r2SCAN meta-GGA gives Y3ZnSi3 (Imm2) a mean Bader basin volume (Y) of 16.8 Å³, a mean Bader basin volume (Zn) of 19.2 Å³ and a mean Bader basin volume (Si) of 25.7 Å³.
r2SCAN meta-GGA gives ZrIr₄Zn₂Ge (P4/mmm, #123) a mean Bader basin volume (Zr) of 11.5 Å³, a mean Bader basin volume (Ir) of 18.5 Å³, a mean Bader basin volume (Zn) of 10.3 Å³ and a mean Bader basin volume (Ge) of 11.2 Å³.
r2SCAN+rVV10 predicts that ZnIn2TeSe3 (P1) has a mean Bader basin volume (Zn) of 15.4 Å³, a mean Bader basin volume (In) of 21.7 Å³, a mean Bader basin volume (Te) of 39.7 Å³ and a mean Bader basin volume (Se) of 33.7 Å³.
r2SCAN meta-GGA gives Y3CoSn2 (Pnma) a mean Bader basin volume (Y) of 18.3 Å³, a mean Bader basin volume (Co) of 21.5 Å³ and a mean Bader basin volume (Sn) of 38.4 Å³.